crystal	theory	result
gas-phase ligand exchange Mo(CH2CHCH2)Cp(CO)2 + Al(CH3)3 → Mo(CH2CHCH2)(CH3)(CO)2 + Al(CH3)2Cp	ωB97X-D3(BJ)	change in entropy from reactants to products at 298 K and 1 bar 33.1 J/(mol K)
protonolysis reaction In(CH3O)2(CH3)(g) + CH3OH(g) → In(CH3O)3(g) + CH4(g)	ωB97X-D3(BJ)	change in entropy from reactants to products at 298 K and 1 bar -31.1 J/(mol K); change in zero-point energy on reaction -2.9 kJ mol⁻¹